First-principles data

DFT-r2SCAN gives GaVIr2 (P4/mmm) a net moment of 0.0 μB per atom.

DFT-r2SCAN predicts that Nb3MnFe8 (R3m) has a net moment of 1.7 μB per atom.

r²SCAN+U predicts that Ba2ScPuO6 (Fm-3m) has a net moment of 0.0 μB per atom.

r²SCAN+rVV10 predicts that Pu2InKCl8 (P2/m) has a net moment of 0.8 μB per atom.

DFT-r2SCAN gives Ce2Li2O2TeSe (P4mm) a net moment of 0.2 μB per atom.

r²SCAN+U predicts that NiZnO2 (R-3m) has a net moment of 0.0 μB per atom.

DFT-r2SCAN predicts that Sn3Sc5Si (P63/mcm) has a net moment of 0.0 μB per atom.

r²SCAN+U predicts that Fr2KPuBr6 (Fm-3m) has a net moment of 0.5 μB per atom.

DFT-r2SCAN predicts that Ga2Rh9Fe (P4/mmm) has a net moment of 0.0 μB per atom.

DFT-r2SCAN predicts that Nb3MnSe6 (P6322) has a net moment of 0.4 μB per atom.

r²SCAN+U gives PuRaCl6 (R-3) a net moment of 0.5 μB per atom.

DFT-r2SCAN gives In4PdTi5 (P4/mmm) a net moment of 0.0 μB per atom.

DFT-r2SCAN predicts that Ga2Ca4Sr (P21/m) has a net moment of 0.0 μB per atom.

r²SCAN+U predicts that Li4CuV5O15Cl (P4) has a net moment of 0.0 μB per atom.

DFT-r2SCAN predicts that Al4NiFe3 (P4/mmm) has a net moment of 0.3 μB per atom.

DFT-r2SCAN predicts that Hf4CoGa (P4/mcc) has a net moment of 0.0 μB per atom.

DFT-r2SCAN gives AuVHf2N (P4/mmm) a net moment of 0.0 μB per atom.

r²SCAN+rVV10 predicts that Ni2TaSe6 (C2/m) has a net moment of 0.1 μB per atom.

DFT-r2SCAN predicts that Cs2KNpO4 (P2/m) has a net moment of 0.2 μB per atom.

DFT-r2SCAN gives FeV2Ge (Ama2) a net moment of 0.0 μB per atom.

DFT-r2SCAN predicts that Ti4GaSb (P4/mcc) has a net moment of 0.0 μB per atom.

DFT-r2SCAN gives Fe3PdPt6 (P21/m) a net moment of 1.2 μB per atom.

DFT-r2SCAN gives ZnAg5F8 (I-4) a net moment of 0.1 μB per atom.

r²SCAN+U gives KAg2NpBr8 (P-1) a net moment of 0.0 μB per atom.

r²SCAN+U gives CoCuRb2Cl6 (C2/m) a net moment of 0.2 μB per atom.

r²SCAN+U predicts that Nb3CrSr4O12 (Im-3m) has a net moment of 0.1 μB per atom.

DFT-r2SCAN predicts that Cr3Ti3Si5 (C2/m) has a net moment of 0.0 μB per atom.

DFT-r2SCAN predicts that Ba3Sr4In4 (Immm) has a net moment of 0.0 μB per atom.

DFT-r2SCAN gives K3AmP2O8 (P21/m) a net moment of 0.4 μB per atom.

DFT-r2SCAN predicts that IrSc3Na3O8 (R-3m) has a net moment of 0.1 μB per atom.

DFT-r2SCAN gives In3Sc5Sr (P63/mcm) a net moment of 0.2 μB per atom.

DFT-r2SCAN gives Rh2MnMo (I4/mmm) a net moment of 0.0 μB per atom.